DFT results

Crystal & Space group & System & Functional & Remark & Result \\
\hline
single Mo adatom on one pseudomorphic layer of Ru grown on Rh(111) & - & - & DFT (PBEsol) & the added element's arrangement is assumed & shortest adatom–Ru bond length at the global-minimum site 2.32 angstrom; Δz from the clean surface's topmost atom, at the most stable binding site 1.68 angstrom; Bader charge at the lowest-energy site 0.52 e; absolute Hirshfeld spin moment of the adatom at its most stable site 0.00 μB; hcp-hollow energy minus fcc-hollow energy -0.364 eV \\
the reaction Ru(cymene)* + O* → Ru* + cyclo[C(CH(CH3)2)CHCHC(CH3)(O)CHCH]* on Ru(10-11) & - & cymene: p-cymene & rev-vdW-DF2 & this method puts whole depositions too far uphill & reaction energy for separately adsorbed reactants and products 0.87 eV \\
sapphire (aluminum oxide) & - & complex formed by an O monovacancy and Al-site C, charge 0, spin 1/2, about C1 symmetry, nucleus: Al with 5 O at 1.85 to 2.00 Å and 1 C at 2.23 Å, 2.23 Å from the atom with the most spin & r²SCAN on HSE06 geometries & this charge is never the stable one; the isotropic part lacks core polarization & ²⁷Al isotropic hyperfine coupling constant 71.8 MHz; axial hyperfine coupling constant b of ²⁷Al with A∥ = a + 2b 6.97 MHz \\
SiCl$_3$OH* dissociation to SiCl$_3$* + OH* on Si-terminated MoSi$_2$(112) (tetragonal phase) & - & - & r²SCAN+rVV10//rev-vdW-DF2 & the same calculation in rev-vdW-DF2 missed its lab check & activation energy from the adsorbed reactant 0.93 eV; transition-state energy relative to the gas-phase reactant 0.34 eV \\
NiAl & Pm-3m & free-standing 1.07 nm thick (111) film, 13 atomic layers, both faces Al-terminated & DFT (r2SCAN) & - & separation of atomic planes 1 and 2 from the top after relaxation 0.820 angstrom; separation of atomic planes 2 and 3 from the top after relaxation 0.666 angstrom; separation of atomic planes 3 and 4 from the top after relaxation 0.937 angstrom \\
gaseous NiMe⁺ & - & cation of: methylnickel & ωB97M-V//ωB97X-D3(BJ) & - & spin multiplicity of the lowest electronic state 3 \\
gaseous AlMe2(CH2SiMe3) & - & name: dimethyl(trimethylsilylmethyl)aluminium & ωB97M-V without VV10//ωB97X-D3(BJ) & - & total dipole moment 0.43 D \\
Ni adatom on a free-standing 1H-MoS$_2$ monolayer with a single top-side S vacancy, biaxially stretched by 2% & - & - & HSE06+rVV10 on r²SCAN+rVV10 geometries & not checked against measurements & E$_a$ for penetration of the sheet from above, from the landing site 3.32 eV; penetration barrier from below, relative to the landing site 2.00 eV \\
HfO$_2$:Er (Pca2₁, 12.5% cation-site substitution, 3.12% of O sites vacant for charge balance) & - & zero stress, single Hf$_{28}$Er$_4$O$_{62}$ SQS, single domain, axis 1 ∥ long axis, axis 3 ∥ P (fluorite reference) & hybrid DFT (HSE06) & not checked against measurements & C44 80 GPa; C55 60 GPa; C66 103 GPa \\
SiOCN (amorphous, 11 at% H, model formula Si$_{40}$O$_{40}$N$_{18}$C$_{10}$H$_{14}$) & - & one He atom, passing through a ring of 7 Si, 2 N and 5 O at one periodic cell's bottleneck, centred 1.76 Å from the nearest atom of the undisturbed structure, closest contact 2.18 Å between He of the gas and O of the glass & r²SCAN+rVV10 & the glass is a bond-switching model & hop length 6.1 angstrom; maximum host-atom displacement between the endpoints of the migration step 0.0 angstrom; diffusion barrier of that individual hop from its less stable site, with coarser settings 0.66 eV; single-hop migration barrier from the deeper site (coarser settings) 0.67 eV \\
scission of surface-bound SiH$_3$CH$_3$ into surface-bound CH$_3$ and SiH$_3$ on Cu(111) & - & - & harmonic transition-state theory on rev-vdW-DF2 & this method missed its lab check on barriers; a lower path, on which other bonds change too, may exist & decadic logarithm of the forward rate coefficient in s⁻¹ at 200 °C -4.1; decadic logarithm of the forward rate coefficient in s⁻¹ at 300 °C -1.1; decadic logarithm of the forward rate coefficient in s⁻¹ at 400 °C 0.9; log10 k$_b$ (s⁻¹ per site, unit coverages) at 300 °C 2.3; common logarithm of the reaction probability per molecule striking the surface from the gas at 300 °C -13.5 \\
freestanding (110)-oriented monoclinic HfO$_2$ (P21/c) thin film with a thickness of 8 cation layers & - & after adsorption of 1 H$_2$O per 38 Å² on each of the two surfaces & LDA on r²SCAN+rVV10 geometries & the same calculation in r2SCAN+rVV10 missed its lab check & surface energy (mean of both faces, relative to the crystal and free H2O at 0 K) 0.76 J/m2; reaction energy per H$_2$O taken up by the bare film (negative if exothermic) -2.268 eV \\
a-InGaZnO$_4$ with OH coverage of 6.9 nm⁻² & - & surface Ga atom (bonded to 3 O, and to N of the adsorbate; 1.0 Å below the adsorbate-free surface's top heavy atom) beside reacted Ta(NMe2)5 (turned into C10H31N5Ta (with H from the slab, on Ga and O)), coverage 0.86 × 10¹⁴ cm⁻² & PBEsol ΔSCF on r²SCAN+rVV10 geometries & its lab check passed, but had no case like this; one small patch, and a learned potential made the glass; the surface is metastable, as it has a lower form; its calibration, in a metal, may not carry over; other products may be lower & Ga 2p3/2 BE (vs. E$_{vac}$ of the adsorbate-free surface, one-point calibration to experiment) 1121.79 eV \\
the gas-phase ion-pair formation e⁻ + InMe3(py) → InMe2(py)⁺ + CH3⁻ + e⁻ & - & py: pyridine & PBE0-D3(BJ)//ωB97X-D3(BJ) & not checked against measurements & thermodynamic threshold (T = 0 K) 7.49 eV \\
Si0.5Ge0.5(100)-(2×1), with one H on each dimer atom & - & etch step H2O2(g) → H2O (near the surface, with no covalent bond to it) + O (on the site's neighbour Si and a further Ge), with the surface's Si-Ge parted (the first reaction of H2O2 near the Si-Si back bond of (*Ge)(*GeH)(*Si)SiH), at a site with one Si that starts bonded to Si at 2.36, Si at 2.36, Si at 2.39 and Ge at 2.41 Å, 1.22 nm² cell & HSE06-D3(BJ)//r²SCAN+rVV10 & not checked against measurements; one random arrangement of the alloy & ΔE$_{ads}$ prior to reaction (< 0 when bound) -0.27 eV; ΔE (separated reactants → product) -4.06 eV \\
bare Cu(111) versus amorphous SiO2 with 4.1 OH per nm² & - & initial uptake of (cyclopentadienyl)tris(dimethylamido)hafnium after the inhibitor benzenethiol (100 Pa; a full layer wherever it stays), precursor at 10 Pa & transition-state theory on r²SCAN+rVV10 (no better than guessing on published processes) & this method missed its lab check on sticking probabilities; first steps on ideal surfaces, not a film's selectivity; one patch of a glass that a learned potential made; the limits are for a further step that takes 1 s or no time; the slab has a lower form; this approach missed its lab check on selectivity; uptake on Cu(111) is rough & lower limit of log10 of the uptake-rate ratio Cu(111)/SiO$_2$ at 150 °C -44.7; lower limit of log10 of the uptake-rate ratio Cu(111)/SiO$_2$ at 250 °C -37.4; lower limit of log10 of the uptake-rate ratio Cu(111)/SiO$_2$ at 350 °C -32.4; orders of magnitude by which uptake on Cu(111) is faster than on SiO$_2$ at 150 °C, upper limit -25.2; orders of magnitude by which uptake on Cu(111) is faster than on SiO$_2$ at 250 °C, upper limit -21.7; orders of magnitude by which uptake on Cu(111) is faster than on SiO$_2$ at 350 °C, upper limit -19.2 \\
splitting of chemisorbed AlHI$_2$ into adsorbed AlHI and an iodine adatom on Al-terminated θ-CuAl$_2$(001) & - & - & optB88-vdW//rev-vdW-DF2 & this method puts whole depositions too far uphill & reaction energy for separately adsorbed reactants and products 0.09 eV \\
dangling bond on a Ga atom back-bonded to two As and one O, near the interface between Al$_2$O$_3$ and GaAs(001) terminated by Ga & - & 0.8 Å into the GaAs from interface 1, the upper cation-terminated (001) face of GaAs against Al2O3, total charge +1, reaction: Ga-H + H on an anion → bare Ga + H2 & DFT (r2SCAN) & one path at one site in one model; not checked against measurements & E$_a$ (forward) 0.68 eV; E$_{TS}$ − E$_{FS}$ 0.07 eV; ΔE$_{rxn}$ 0.61 eV \\
the gas-phase ligand exchange SiCl4 + Zn(C2H5)2 → SiCl3CH2CH3 + Zn(C2H5)Cl & - & - & transition-state theory with Eckart tunneling on r²SCAN-D4//ωB97X-D3(BJ) & not checked against measurements & log₁₀[k$_∞$(100 °C)/(cm³ molec⁻¹ s⁻¹)] -27.5; log₁₀[k$_∞$(200 °C)/(cm³ molec⁻¹ s⁻¹)] -24.9; log₁₀[k$_∞$(300 °C)/(cm³ molec⁻¹ s⁻¹)] -23.2; log₁₀[k$_∞$(400 °C)/(cm³ molec⁻¹ s⁻¹)] -21.9 \\
TiN (100), bare & - & reaction hexyne → C6H9* + H* (by C-H scission, on the surface's metal atoms; hexyne = 3-hexyne), 1.16 nm² surface unit cell & optB88-vdW//r²SCAN+rVV10 & not checked against measurements & adsorbed-product state energy with respect to the isolated reactants (with annealing of the surface) -0.69 eV \\
the gas-phase reaction HfI4 + SiF(OSiH3)3 → HfFI3 + SiI(OSiH3)3 & - & second reactant: a molecular model of a fluoride; surface modeled: silica & PW6B95-D3(BJ)//ωB97X-D3(BJ) & not checked against measurements; the saddle lies below the separated products; another of the model's groups binds in the highest saddle, which may lie too low & enthalpic barrier at 298 K from infinitely separated reactants along the singlet reaction path 34.1 kJ/mol \\
gaseous diethylzinc (ZnEt2) & - & C atom (bonded to 3 H and C; one of 2 alike), isolated molecule & r²SCAN+rVV10 & - & r(C-H) 1.09 angstrom; C-C bond distance 1.53 angstrom \\
one V atom on a free-standing 1H-MoS$_2$ monolayer with an S tetravacancy, two adjacent sites vacant in both the top and bottom faces & - & - & HSE06+rVV10 on r²SCAN+rVV10 geometries & not checked against measurements; assumes that the spin changes freely; leaving the opening costs more & E$_b$ for penetration through the sheet, from the most stable site 1.34 eV \\
H2S adsorbed on fluorinated β-Ga2O3(010), with 2.9 terminal F and 8.7 bridging F per nm² & - & coverage 0.73 per nm², intact & ωB97M-V//r²SCAN+rVV10 & not checked against measurements; the surface is metastable, as it has a lower form & E$_{ad}$ (negative values indicate attraction to the surface) -1.12 eV \\
aqueous silicon–silicon bond oxidation in the SiF$_3$–SiH$_3$ cluster model of Si with peracetic acid as the oxidizer & - & explicit solvation by 3 extra waters, 1 molar etchant, oxidation in more than one elementary step & ωB97M-V/C-PCM//B3LYP-D4 & this method missed its lab check & ΔG‡ at 25 °C (maximum rise in G from the reactants or any prior minimum) 63.3 kJ/mol; log10 of the pseudo-first-order Eyring rate constant per bond in s⁻¹ at 25 °C and 1 mol/L etchant 1.7 \\
amorphous InGaZnO_x (In/Ga/Zn molar ratio 2/1/1) & - & Ga atom (bonded to 5 O at 1.85 to 1.99 Å), defect-free quenched configuration #6 & r²SCAN with semicore states & such values missed their lab check; a learned potential made the glass & ⁷¹Ga QCC (C_Q) 8.7 MHz \\
tantalum arsenide (TaAs) & #109 & - & DFT (r2SCAN) & not checked against measurements & bulk ballistic conductance per unit area along [001] at room temperature 0.0185 ×10¹⁵ S/m² \\
periclase (magnesia) & - & Fe interstitial, defect charge +2, spin moment 4 μ$_B$, concentration 1·10²⁰ cm⁻³, neglecting scattering by free electrons and holes & HSE06 (partly with r²SCAN force constants) + T-matrix and Boltzmann transport & the same calculation in r2SCAN missed its lab check on dopants that give free carriers; the defect's scattering is probably a little low; leaves out scattering by the defect's spin or reorientation & average phonon-defect scattering rate at 2 THz due to force-constant changes only 300 ns⁻¹; average phonon-defect scattering rate at 3 THz due to force-constant changes only 400 ns⁻¹; average phonon-defect scattering rate at 4 THz due to force-constant changes only 260 ns⁻¹; average phonon-defect scattering rate at 6 THz due to force-constant changes only 270 ns⁻¹; average phonon-defect scattering rate at 8 THz due to force-constant changes only 240 ns⁻¹; average phonon-defect scattering rate at 12 THz due to force-constant changes only 300 ns⁻¹ \\
otherwise H-terminated 4H-SiC(000$\bar{1}$) with bilayer steps & - & reaction Si2H6(g) → SiH3* + SiH3* (dissociative adsorption; SiH3 goes to the C atom and SiH3 to the Si atom) at an atom of a step's edge and a top atom bonded to it (bare Si and bare C), surface cell area 2.62 nm² & rev-vdW-DF2//r²SCAN+rVV10 & not checked against measurements & adsorption energy of the reactant before it reacts (negative values mean binding) -0.54 eV; best-site reaction energy, separated reactants to product (best of the sites found) -2.87 eV \\
dissociative electron ionisation of an isolated ReF$_5$ molecule into ReF$_4$⁺, atomic fluorine and 2 outgoing electrons & - & - & ωB97M-V//ωB97X-D3(BJ) & not checked against measurements & thermodynamic threshold (T = 0 K) 13.86 eV \\
one Al atom replacing one Si atom 2.5 Å under the Si-terminated (112) face of WSi$_2$ in its tetragonal form & - & - & BEEF-vdW on rescaled rev-vdW-DF2 geometries & the same calculation in rev-vdW-DF2 missed its lab check on pure metals & substitution energy of Al for Si relative to bulk Al and bulk Si 0.19 eV; E$_{segr}$ from a like site at 4.4 Å depth to this site (negative if exothermic) 0.01 eV \\
amorphous InGaZnO_x (In/Ga/Zn molar ratio 2/2/1) & - & O atom (bonded to 1 In, 2 Ga and 1 Zn at 1.88 to 2.55 Å), defect-free quenched configuration #7 & LAK on r²SCAN geometries & such values missed their lab check; a learned potential made the glass & ¹⁷O quadrupolar coupling constant C_Q 2.70 MHz \\